Simulation summary

| compound | space group | case | method | result |
|---|---|---|---|---|
| Pd3S | Cmcm | - | DFT (r2SCAN) | min. optical phonon freq. at Γ (imag. as negative) 67.41 cm-1 |
| Ag2La2ON3 | Pm | - | DFT (r2SCAN) | min. optical phonon freq. at Γ (imag. as negative) 54.05 cm-1 |
| TiCoAgCu | F-43m | - | EAM (force field) | min. optical phonon freq. at Γ (imag. as negative) 155.9 cm-1 |
| Cs2NaLuF6 | Fm-3m | - | DFT (PBEsol) | min. optical phonon freq. at Γ (imag. as negative) 66.42 cm-1; mean high-frequency relative permittivity 2.362; static refractive index n(0) averaged over directions 1.537; birefringence Δn (n_e − n_o) 0.000 |
| AlVO4 | F-43m | under biaxial strain of -1% in the (001) plane | hybrid DFT (HSE06) | min. optical phonon freq. at Γ (imag. as negative) -40.79 cm-1 |
| Si3C | P-3m1 | - | hybrid DFT (HSE06) | min. optical phonon freq. at Γ (imag. as negative) 89.23 cm-1 |
| Cd4S3Te | P-4m2 | - | DFT (PBEsol) | min. optical phonon freq. at Γ (imag. as negative) 32.47 cm-1; mean phonon thermal conductivity κ_ph at a temperature of 300 K 4.481 W m-1 K-1; in-plane (⊥ c) lattice thermal conductivity at 300 K 5.149 W m-1 K-1; mean κ_lat of the monoisotopic crystal at T = 300 K 4.575 W m-1 K-1 |
| LaYV2O8 | I-4m2 | pressurized to 9 GPa | DFT (PBEsol) | min. optical phonon freq. at Γ (imag. as negative) -71.69 cm-1; mean high-frequency relative permittivity 4.433; static refractive index n(0) averaged over directions 2.105; birefringence Δn (n_e − n_o) 0.200 |
| Ba2AlNbO6 | Fm-3m | +3% strain along [111], no Poisson relaxation | DFT (r2SCAN) | min. optical phonon freq. at Γ (imag. as negative) 124.7 cm-1; mean high-frequency relative permittivity 4.525; static refractive index n(0) averaged over directions 2.127; birefringence Δn (n_e − n_o) 0.012 |
| InS | Pnnm | under biaxial strain of +1% in the (001) plane | DFT (r2SCAN) | min. optical phonon freq. at Γ (imag. as negative) 42.65 cm-1; mean high-frequency relative permittivity 7.754; static refractive index n(0) averaged over directions 2.785 |
| InGa4As2P3 | R3m | on the lattice of InAl4As2P3 | DFT (PBEsol) | min. optical phonon freq. at Γ (imag. as negative) 43.37 cm-1 |
| Ti2PtSi2 | Immm | - | hybrid DFT (HSE06) | min. optical phonon freq. at Γ (imag. as negative) 129.7 cm-1 |